Simulation summary

Bi₅LaO₉ (space group Cm, no. 8) by r²SCAN => maximum clamped-ion Pockels coefficient 2.23 pm/V